DFT results

crystal; symmetry; theory; result
ordered W0.5Mo0.5; #65; r²SCAN+DMFT at 600 K with a fixed double counting; proportion of states on the magnetic ions at the poorer edge of the DMFT band gap, defined as 0 if the gap is absent or set by a broad band 0.00 %
LaPdSb; #186; r2SCAN; ΔEf -1.27 eV/atom
MoSi; #221; r2SCAN; incompressibility 225 GPa
VMnIn2; #99; r2SCAN; net spin moment 0.21 μB per atom